Calculated properties

According to r²SCAN+rVV10, the band of the C-C stretch of CH2 bonded to two C (mixed with the rock of CH2 bonded to two C; wag of CH2 bonded to two C; the highest in wavenumber of 4 such; one mode per cell) at the reacting site after the step O-H* + Ir(EtCp)(cod) → O-Ir(cod)* + EtCpH (cod = 1,5-cyclooctadiene) on (101)-oriented alpha-cristobalite SiO2 with 4.9 Q3 Si-OH surface sites per nm² (slab model with a cell area of 1.6 nm²) (remark: not checked against measurements; the product may have lower forms) has an infrared intensity (per cell, field normal to the surface) of 1.0 km/mol.